DFT results

Crystal	Symmetry	Theory	Result
LiCdPSe4	I-4	r²SCAN, static, by perturbation theory	zero-frequency second-order non-linear optical coefficient d of the powder 20.53 pm/V; largest static nonlinear optical coefficient d for parallel polarisations 28.04 pm/V
Cs2Ge2O3	I213	r²SCAN, static, by perturbation theory	zero-frequency second-order non-linear optical coefficient d of the powder 0.64 pm/V; largest static nonlinear optical coefficient d for parallel polarisations 0.87 pm/V
BaTeS3	R3c	r²SCAN, static, by perturbation theory	zero-frequency second-order non-linear optical coefficient d of the powder 64.79 pm/V; largest static nonlinear optical coefficient d for parallel polarisations 85.17 pm/V
NaSb3O4I2	P1	r²SCAN, static, by perturbation theory	zero-frequency second-order non-linear optical coefficient d of the powder 11.39 pm/V; static-limit second-order nonlinear coefficient d for identical polarisations at the optimum orientation 17.70 pm/V